With r2SCAN+U shifted to the HSE06 gap, we obtain for BaMo2O3(PO4)(P2O7) [Cc] an absorption coefficient at 589 nm from direct transitions of 4.3 per μm. Calculations on Na2S6SeV3 [Amm2] with DFT-r2SCAN yield a magnetic moment per atom of 0.00 Bohr magnetons per atom.